First-principles data

According to HSE06, a Si–Au defect pair (Si$_{i}$–Au$_{Si}$) in diamond cubic Si (Fd$\bar{3}$m) (total magnetic moment 0 μB for q = +1 and 1 μB for q = 0) (remark: it has rearranged away from the named sites; one charge is never the lowest (negative U); such energies were too low in their lab check) has a vertical absorption energy for exciting an electron from the defect at charge 0 to the conduction band of 0.30 eV and an E$_{em}$^vert (h⁺ capture, initial q = 0) of 0.84 eV.

At the DD-r2SCAN level, a vacancy–Hf defect pair (VO–HfIn) in bixbyite In$_{2}$O$_{3}$ (In site, CN = 6 (O), d$_{avg}$ = 2.19 Å, M = 0 μB (q = +3), 1 μB (q = +2)) (remark: the pair isn't bound at some charges; such values missed their lab check) shows a vertical absorption energy for exciting an electron from the defect at charge +2 to the conduction band of 1.58 eV.

At the r2SCAN level, a Fe-for-Hf substitution (FeHf) in ordered Hf$_{0.5}$Zr$_{0.5}$O$_{2}$ (Pc) (total magnetic moment 5 μB for q = +1 and 6 μB for q = 0) (remark: the same atoms are lower as another defect; the spin is unsure; a lower electronic state was found; the host also self-traps holes; such energies were too low in their lab check) shows a vertical optical ionization energy, hole to the valence band, initial charge state +1 of 1.66 eV.